Computed values

At the DFT-PBEsol level, a neutral Na vacancy (VNa) (site 1 of 4) in triclinic sodium orthosilicate (Na₄SiO₄) [P1̄] (36-atom host supercell) shows a M_tot per cell of 1 μB and a maximum site-projected spin moment of 0.117 μB.